Calculated properties

hydroxylated α-cristobalite SiO₂(101) (single silanols, 4.9 OH/nm²), reaction O-H* + ZrCp(NMe2)3 → O-Zr(NMe2)3* + CpH (first ligand exchange), cell area 1.63 nm² by RPBE//r²SCAN+rVV10 (remark: not checked against measurements) → pre-reaction adsorption energy (negative = energetically favorable) 0.34 eV, net energy change from isolated reactants to isolated products at the most favorable site examined -0.28 eV
HfZrO4 [Pc], Mn on Hf's site, polar orthorhombic phase, Hf and Zr in alternate (001) planes, charge 0, spin 3/2, about C1 symmetry, nucleus: O with 1 Mn at 1.92 Å, 1 Hf at 2.23 Å and 1 Zr at 2.24 Å, 1.92 Å from the atom with the most spin by PBEsol on HSE06 geometries → isotropic hyperfine interaction with the oxygen-17 nucleus 0.07 MHz, electron–nuclear dipolar coupling constant T for ¹⁷O (A∥ = A_iso + 2T) 4.23 MHz, C_Q(¹⁷O) -4.42 MHz, net unpaired spin inside the atomic Voronoi polyhedron 0.065 electrons
A-type lanthana, N_O defect, total magnetic moment 2 μB for q = +3 and 1 μB for q = +2 by DFT-HSE06 (remark: one charge is never the lowest (negative U); such energies were too low in their lab check) → vertical luminescence energy for conduction-band electron capture, initial defect charge +3 2.35 eV, vertical excitation energy from the defect level to the CBM, initial charge state +2 4.95 eV
baddeleyite-type hafnia, Sr_Hf-C_O, charge -1, spin 1/2, on the O site with 3 Hf at a mean 2.08 Å, about C1 symmetry, nucleus: C with 1 O at 1.47 Å and 2 Hf at 2.15 to 2.25 Å, part of the defect and with the most spin by r²SCAN on HSE06 geometries (remark: in a test radical the isotropic part was over 25% off the all-electron value) → ¹³C isotropic hyperfine parameter a_iso 145 MHz, dipolar ¹³C hyperfine coupling constant T (A∥ = a_iso + 2T) 66.2 MHz
(2×1) reconstruction of clean Si(001), reaction Al(CH3)3(g) → Al(CH3)2* + CH3* (dissociative adsorption; the two halves go to neighbouring atoms of two dimers in one row) at whichever two nearby dimer atoms give the lowest path (bare Si and bare Si), cell area 2.36 nm² by r²SCAN+rVV10 (remark: a state with two lone dangling bonds may have a lower, spin-polarized form) → new Al-Si bond length in the product 2.45 Å, new C-Si bond length in the product 1.89 Å
wet OH⁻ etch of the Si-O bond of SiF₃-OAl(OH)₃⁻ (Al-silicate cluster), plus 3 explicit H2O, etchant conc. 1 M, proceeding associatively by ωB97M-V/C-PCM//B3LYP-D4 (remark: this method missed its lab check; in ωB97M-V/SMD it lies below a neighboring minimum, so is no barrier from that side; continuum solvation is poor at so high a charge; includes the metal's uptake of water; the metal may hold too few waters; forms with a further bridge, which can be much lower, were left out) → first transition-state free energy referenced to the reactants at infinite separation (silicon–oxygen bond formation, 25 °C) 37.6 kJ/mol, Gibbs free energy of TS2 (2 H transfers) relative to the separated reactants at 25 °C 28.7 kJ/mol, ΔG(TS5) vs. separated reactants (H transfer, 25 °C) 4.4 kJ/mol
polar orthorhombic (Pca21) Hf0.5Zr0.5O2 with Ti on 12.5% of the cation sites, (111) film at +2% biaxial strain, one quasi-random Hf14Zr14Ti4O64 cell, single domain, axis 1 the long one and 3 along the polarization as counted from fluorite by DFT (LDA) (remark: not checked against measurements) → piezoelectric tensor component e33 -2.42 C/m², piezoelectric tensor component e31 -3.92 C/m², piezoelectric tensor component e32 -2.75 C/m², piezoelectric tensor component e15 -0.67 C/m², piezoelectric tensor component e24 0.64 C/m²
wurtzite gallium(III) nitride [P6₃mc, No. 186], Zn_Ga-Cd_Ga, charge 0, spin 1, about C1 symmetry, nucleus: Cd with 4 N at 2.12 to 2.23 Å, part of the defect, 2.17 Å from the atom with the most spin by r²SCAN on HSE06 geometries (remark: the isotropic part lacks core polarization) → isotropic hyperfine parameter a(¹¹¹Cd) 235 MHz, axial hyperfine parameter b of ¹¹¹Cd (defined by A∥ = a + 2b) 14.6 MHz
(001)-oriented polar orthorhombic HfO₂ (space group Pca2_1) between short-circuited (110)-oriented molybdenum electrodes, 8 cation planes thick, bcc Mo strained to fit the film, abrupt single-domain model, polarization counted from cubic fluorite, with 1/2 O added for each outermost cation at its top interface, polarized toward the top interface, planes counted from the interface that the polarization points away from by r²SCAN+rVV10 (remark: not checked against measurements) → local cation–anion polar displacement normal to the interface at cation plane 2 0.26 Å, local cation–anion polar displacement normal to the interface at cation plane 3 0.28 Å, local cation–anion polar displacement normal to the interface at cation plane 4 0.28 Å, local cation–anion polar displacement normal to the interface at cation plane 5 0.28 Å, local cation–anion polar displacement normal to the interface at cation plane 6 0.28 Å, local cation–anion polar displacement normal to the interface at cation plane 7 0.28 Å
cubic carbon (C) [Fd-3m, No. 227], Ti_C defect, charge +1, spin 1/2, about C1 symmetry, nucleus: C with 4 C at 1.52 to 1.55 Å, 3.86 Å from the atom with the most spin, the lower in isotropic coupling's size of 2 such by DFT-HSE06 → ¹³C isotropic hyperfine parameter a_iso 15.0 MHz, dipolar ¹³C hyperfine coupling constant T (A∥ = a_iso + 2T) 4.16 MHz, net unpaired spin inside the atomic Voronoi polyhedron 0.029 electrons, spin-up minus spin-down s occupation in the atom's PAW sphere 0.003 electrons, l = 1 component of the spin population in the atom's PAW sphere 0.020 electrons
clean (101) face of TiO₂ in the anatase structure, N atom (bonded to 2 H and N, and to Ti of the surface) of intact adsorbed N2H4, θ = 0.86 nm⁻² by r²SCAN+rVV10 → d_N-H 1.02 Å, length of the N–N bond 1.46 Å, nitrogen–titanium bond distance to the surface 2.22 Å, height along the surface normal, measured from the adsorbate-free slab's topmost heavy atom 1.4 Å
wurtzite Al₀.₈₆B₀.₁₄N(0001) capacitor with short-circuited Cu(111) electrodes, 8-cation-layer monodomain film, zigzag-chain ordering of the minority cation, abrupt interfaces, face-centered cubic copper strained to match by r²SCAN+rVV10 (remark: not checked against measurements) → mean out-of-plane polar cation–anion off-centring in the bulk material 0.56 Å
bilayer of α-In2Se3-type In2Te3 (fourfold side down) in AbBcA CaAbC stacking, stacking sequence read from the bottom up, capital letters denote anions by optB86b-vdW (remark: not checked against measurements; rough, as the gap is nearly or fully closed; a layer's own planes slip at some shifts, so it may keep its form only by symmetry; sensitive to the choice of valence shells) → perpendicular distance between facing atomic planes of neighbouring layers 3.212 Å
gas-phase ion-pair formation e⁻ + ZnMe(SiCl3) → ZnMe⁺ + SiCl3⁻ + e⁻ by CCSD(T)//ωB97X-D3(BJ) (remark: not checked against measurements) → thermochemical onset at 0 K 7.51 eV
amorphous In-Ga-O with In:Ga = 1:5, O atom (bonded to 1 In and 2 Ga; to 2 In and 2 Ga without the defect; 3.73 Å from the defect) at an O vacancy holding one H (charge -1; as H on metal; the missing O was bonded to 1 In and 2 Ga; nearest metals In at 1.9 Å, Ga at 2.0 Å, Ga at 2.8 Å, Ga at 3.5 Å and Ga at 3.6 Å) by LAK on r²SCAN geometries (remark: such values missed their lab check; a learned potential made the glass; it may ionize in a larger cell; metals trap two of the electrons, and in HSE06 such forms are almost never as stable as charge +1; the sign means little, as η is near 1) → oxygen-17 quadrupolar coupling C_Q 3.56 MHz
amorphous Ga-Zn-O with Ga:Zn = 2:1, O atom (bonded to 1 Ga and 2 Zn; 1.95 Å from the defect) at interstitial H (charge +1; as a hydroxyl; nearest metals Zn at 2.4 Å, Zn at 2.5 Å, Ga at 2.6 Å, Zn at 2.7 Å and Ga at 3.0 Å) by DFT-r2SCAN (remark: such values missed their lab check; a learned potential made the glass; includes a lasting rearrangement of the glass) → oxygen-17 quadrupolar coupling C_Q 3.85 MHz, η_Q 0.12
rutile GeO2 [P42/mnm], N on O's site next to a vacancy of O, charge 0, spin 1/2, about C2v symmetry, nucleus: O with 3 Ge at 1.88 to 1.92 Å, 3.52 Å from the atom with the most spin, mean of 2 alike by DFT-HSE06 (remark: this charge is never the stable one) → isotropic hyperfine interaction with the oxygen-17 nucleus -29.4 MHz, electron–nuclear dipolar coupling constant T for ¹⁷O (A∥ = A_iso + 2T) -2.67 MHz, C_Q(¹⁷O) 8.56 MHz, quadrupolar asymmetry parameter η_Q 0.09, net unpaired spin inside the atomic Voronoi polyhedron 0.020 electrons, spin-up minus spin-down s occupation in the atom's PAW sphere 0.003 electrons
α-AlF3(01-12) at its sixfold site, reaction Al(acac)3* → Al vacancy + Al(acac)3(g) at a top Al atom (originally bonded to 6 F), 1.92 nm² cell by HSE06-D3(BJ)//r²SCAN+rVV10 (remark: not checked against measurements; a state may be metastable; crowded by its periodic images) → desorption energy of the etching product 4.57 eV
bilayer of α-In2Se3-type Ga2Te3 (fourfold side down) in AbBcA BaAcB stacking, stacking sequence read from the bottom up, capital letters denote anions by r²SCAN+rVV10 (remark: not checked against measurements; rough, as the gap is nearly or fully closed; a layer's own planes slip at some shifts, so it may keep its form only by symmetry) → potential step (top vacuum minus bottom vacuum) -1253.1 mV, electron transfer from the bottom layer to the top layer -12.16 ×10¹² cm⁻²
AlN(10-10) (clean surface), F atom (bonded to 2 Al of the surface) of reacted F2 (split into 2 × F (on Al)), θ = 1.08 nm⁻² by HSE06 ΔSCF on r²SCAN+rVV10 geometries (remark: its lab check passed, but had no case like this; other products may be lower) → F 1s binding energy (referenced to the vacuum level of the adsorbate-free surface, calibrated to one measured line) 691.53 eV
monoclinic ZrO2 [P21/c], Be on Zr's site, net spin 0 μB at charge 0 and 1 μB at charge -1, in a metastable form at charge 0 by HISS (remark: it has rearranged away from the named sites; the same atoms are lower as another defect; one charge is never the lowest (negative U); this method missed its lab check) → ε(-/0) − E_v 1.86 eV, E_c − ε(-/0) 4.28 eV
amorphous In-Ga-O with In:Ga = 1:2, O atom (bonded to 3 Ga at 1.83 to 1.92 Å), undefected host, quenched structure no. 5 by HSE06 on r²SCAN geometries (remark: such values missed their lab check; a learned potential made the glass) → oxygen-17 quadrupolar coupling C_Q 5.09 MHz
bixbyite indium(III) oxide, Pt_In defect, In site of S₆ symmetry, charge state +2, 1 unpaired electrons, carrier scattering excluded, 1×10^20 cm^-3 defects by HSE06 (partly with r²SCAN force constants) + T-matrix and Boltzmann transport (remark: the same calculation in r2SCAN missed its lab check on dopants that give free carriers; the defect's scattering is probably a little low; leaves out scattering by the defect's spin or reorientation) → relative lowering of the 300 K lattice thermal conductivity 9.6 %, increase in thermal resistivity at 300 K 8.3 m K/kW
monolayer ZrSe₂ supported by a polar CuBiP₂Se₆ monolayer, √3×√3 overlayer rotated by 30° on a 1×1 polar layer strained to match it, the polar layer's out-of-plane polarization pointing away from ZrSe₂, which sits on the face lacking Cu by HSE06 on r²SCAN+rVV10 geometries (remark: not checked against measurements) → E_VBM(ZrSe₂) − E_VBM(polar layer) 0.157 eV, energy of the highest ZrSe₂ valence state with respect to the vacuum underneath the polar layer -5.858 eV, E_CBM(ZrSe₂) − E_CBM(polar layer) -0.835 eV, conduction band minimum of ZrSe₂ relative to the vacuum level below the polar layer -4.650 eV